clean Pt(111) compared with amorphous SiO2 with an OH density of 4.1 nm⁻², initial uptake of tricarbonyl(trimethylenemethane)ruthenium after the inhibitor trimethoxy(propyl)silane (100 Pa; a full layer wherever it stays), precursor partial pressure 10 Pa by transition-state theory on optB88-vdW//r²SCAN+rVV10 (no better than guessing on published processes) (remark: r2SCAN+rVV10 missed its lab check on sticking probabilities; first steps on ideal surfaces, not a film's selectivity; one patch of a glass that a learned potential made; the reference surface relaxed to a lower form; the slab has a lower form; this approach missed its lab check on selectivity; uptake on Pt(111) is rough) -> decadic logarithm of the uptake rate ratio r(Pt(111))/r(SiO2) at 250 °C 16.1, decadic logarithm of the uptake rate ratio r(Pt(111))/r(SiO2) at 350 °C 14.4